Simulation summary

At the r2SCAN+rVV10 level, Hf at the Nb position (Hf(Nb)) (next to 1 C and 4 N) in AlNbCN [No. 156] (1 in 12) shows a substitution energy of -0.99 eV.
According to optB88-vdW, W at the Mo position (W(Mo)) (next to 6 Mo and 2 Ta) in TaMo8 [No. 139] (1 in 24) has a density of states within about 0.4 eV of the Fermi level of 0.608 states/eV per atom.
According to PBEsol, a neutral Sc-on-Ga antisite (site 1 of 3) in Sc4Ga3Ge [Pmm2] (32-atom cell) has a density of states within about 0.4 eV of the Fermi level of 0.752 states/eV per atom.
At the HSE06 level, a (11-20) slab of KZnSb [No. 187] (6.7 Å film) shows a mean distance to the nearest neighbour of 2.831 Å, a distance between the film's outermost nuclei of 4.969 Å and a shortest distance between two atoms of 2.487 Å.
According to TM, a neutral vacant N site (Va(N)) (site 4 of 7) in Ga4Al4N7P [No. 8] (32-atom cell) has a calculated gap between filled and empty levels of 0.000 eV.
According to PBEsol+DMFT, a (1 1 0) slab of TiCo2Ge [No. 225] (6.1 Å film) has a largest lasting moment of a d shell in the paramagnet of 0.253 μB, a largest instantaneous moment of a d shell of 1.595 μB and a mass enhancement of the quasiparticles of 1.419.
According to LDA, a neutral Hg vacancy in Hg2SSe [I-42d] (32-atom cell, from the pure elements) (remark: doubtful: it includes the strain energy of another functional's geometry) has a formation energy of 2.52 eV.
According to r2SCAN, Pt at the Ta position (Pt(Ta)) in tantalum disulfide (TaS2) [No. 166] (1 in 8) (remark: doubtful: it includes the strain energy of another functional's geometry) has a substitution energy of 3.12 eV.
At the HSE06 level, MnIrPt2 [No. 123] shows a density of states within about 0.4 eV of the Fermi level of 0.555 states/eV per atom and a largest spin moment on one atom of 4.304 μB.
At the HSE06 level, SrRhAs [No. 194] shows a density of states within about 0.4 eV of the Fermi level of 0.684 states/eV per atom.
At the HSE06 level, the (001) surface of K2VBr6 [C2/m] (11.8 Å film) shows a calculated band gap of 1.89 eV.
At the rev-vdW-DF2 level, Bi3TeS3 [No. 8] shows a volume of 28.0 Å³/atom.
At the rev-vdW-DF2 level, a (11-20) slab of HfTa3C2As2 [No. 156] (5.0 Å film) shows a work function of 4.45 eV.
According to revTPSS, As at the Ge position (As(Ge)) (4-fold site) in Ca2Ir4InGe3 [No. 115] (16.7% As) has a density of states within about 0.4 eV of the Fermi level of 0.436 states/eV per atom.
According to r2SCAN, Al at the Zn position (Al(Zn)) (site 2 of 4) in MgHgZn4Te6 [No. 156] (6.25% Al) has a lattice constant a of 4.412 Å, a lattice constant c of 21.89 Å, a mean distance from the doped site to its 4 nearest neighbours of 2.680 Å and a change in volume per atom of 0.697 %.
At the mBEEF level, the (100) surface of Tl2HgSnTe4 [I-42m] (12.6 Å film) (remark: doubtful: it includes the strain energy of another functional's geometry) shows a surface energy of 0.10 J/m2.
At the HSE06 level, a (1 0 0) slab of ordered Hf0.5Ti0.5TaGe [No. 107] (7.6 Å film) shows a calculated band gap of 0.00 eV.
At the r2SCAN level, neutral antisite La on the Cu sublattice (La(Cu)) (9-fold site) in MgLaCu [No. 189] (27-atom cell) shows a density of states within about 0.4 eV of the Fermi level of 0.802 states/eV per atom.
According to LAK, Mg3YPd4 [No. 123] has a density of states within about 0.4 eV of the Fermi level of 0.382 states/eV per atom.
At the LDA level, NaAgGa2Te4 [No. 121] shows a volume of 31.0 Å³/atom.
At the SevenNet-0+D3(BJ) (machine-learned potential) level, Ga at the Mg position (Ga(Mg)) in akimotoite (magnesium metasilicate) [No. 148] (1 in 14) (remark: doubtful: the cell isn't fully relaxed) shows a substitution energy of 3.29 eV.
At the HSE06 level, a neutral vacant O site (Va(O)) (2-fold site) in Al5N3O3 [No. 25] (44-atom cell) shows a calculated widest gap near the Fermi level of 3.487 eV and a calculated gap between filled and empty levels of 3.487 eV.
According to HSEsol, In2GaP2As [No. 164] has a calculated band gap of 0.00 eV.
At the HISS level, CrMoF6 [No. 148] shows a calculated widest gap near the Fermi level of 4.291 eV, a calculated gap between filled and empty levels of 4.291 eV and a largest spin moment on one atom of 2.605 μB.